Within PBEsol, ordered Sr0.5Ca0.5Ga4 in Cmmm is found to have an average distance between Ca and its 16 nearest neighbours of 3.370 Å.